{"formula": "gaseous ZrCpCl2", "case": "name: dichloro(cyclopentadienyl)zirconium", "xc": "ωB97M-V without VV10//ωB97X-D3(BJ)", "total dipole moment [D]": 3.55}
{"formula": "gaseous ZnMe2(SMe2)", "xc": "PBE0-D3(BJ)", "permanent dipole moment [D]": 2.88, "HOMO eigenvalue [eV]": -6.66, "calculated HOMO/LUMO gap, ΔE_H-L [eV]": 6.27, "zero-point correction [kJ/mol]": 386.8, "standard-state entropy at 298 K [J/(mol K)]": 456, "strongest infrared absorption peak, harmonic wavenumber [cm^-1]": 703}
{"formula": "gaseous InCl3", "xc": "ωB97X-D3(BJ)", "permanent dipole moment [D]": 0.01}
{"formula": "Kr + Te system (two neutral atoms in free space)", "case": "lowest electronic state found, positive if the Te end is positive", "xc": "scalar-relativistic r2SCAN", "μ at 0.7 Å separation [D]": -3.43, "μ at 0.8 Å separation [D]": -3.14, "μ at 0.9 Å separation [D]": -3.15, "μ at 1 Å separation [D]": -3.42, "μ at 1.1 Å separation [D]": -3.74, "μ at 1.2 Å separation [D]": -3.98}
{"formula": "gaseous [ZnH(vinyl)]2", "xc": "PBE0-D3(BJ)", "permanent dipole moment [D]": 1.64, "HOMO eigenvalue [eV]": -7.54, "calculated HOMO/LUMO gap, ΔE_H-L [eV]": 5.84, "zero-point correction [kJ/mol]": 254.3, "standard-state entropy at 298 K [J/(mol K)]": 422, "strongest infrared absorption peak, harmonic wavenumber [cm^-1]": 1662}
{"formula": "Ge + W system (two neutral atoms in free space)", "case": "lowest electronic state found, positive if the W end is positive", "xc": "scalar-relativistic r2SCAN", "μ at 0.35 Å separation [D]": -1.92, "μ at 0.4 Å separation [D]": -0.86, "μ at 0.45 Å separation [D]": 0.19, "μ at 0.5 Å separation [D]": 2.13, "μ at 0.6 Å separation [D]": 5.65, "μ at 0.7 Å separation [D]": 4.56}
{"formula": "gaseous B(OMe)2", "case": "name: dimethoxoboron", "xc": "ωB97M-V without VV10//ωB97X-D3(BJ)", "total dipole moment [D]": 1.17}
{"formula": "gaseous ZnMeI", "xc": "PBE0-D3(BJ)", "permanent dipole moment [D]": 2.11, "HOMO eigenvalue [eV]": -7.55, "calculated HOMO/LUMO gap, ΔE_H-L [eV]": 6.71, "zero-point correction [kJ/mol]": 95.1, "standard-state entropy at 298 K [J/(mol K)]": 308, "strongest infrared absorption peak, harmonic wavenumber [cm^-1]": 706}
{"formula": "gaseous Si(NH2)(NMe2)2", "case": "name: amidobis(dimethylamido)silicon", "xc": "ωB97M-V without VV10//ωB97X-D3(BJ)", "total dipole moment [D]": 0.73}
{"formula": "Zr + Ta system (two neutral atoms in free space)", "case": "lowest electronic state found, positive if the Ta end is positive", "xc": "scalar-relativistic r2SCAN", "μ at 0.8 Å separation [D]": -0.07, "μ at 0.9 Å separation [D]": -0.52, "μ at 1 Å separation [D]": -0.33, "μ at 1.1 Å separation [D]": -0.37, "μ at 1.2 Å separation [D]": -0.35, "μ at 1.3 Å separation [D]": -0.32}
{"formula": "Ne + Sb system (two neutral atoms in free space)", "case": "lowest electronic state found, positive if the Sb end is positive", "xc": "scalar-relativistic r2SCAN", "μ at 1.8 Å separation [D]": -2.30, "μ at 2 Å separation [D]": -2.06, "μ at 2.2 Å separation [D]": -1.57, "μ at 2.4 Å separation [D]": -1.12, "μ at 2.6 Å separation [D]": -0.78, "μ at 2.8 Å separation [D]": -0.52}
{"formula": "gaseous RhH(CH2CHCH2)(SiHCl2)(CO)2", "xc": "ωB97X-D3(BJ)", "remark": "a species has a lower, rearranged form", "permanent dipole moment [D]": 5.10}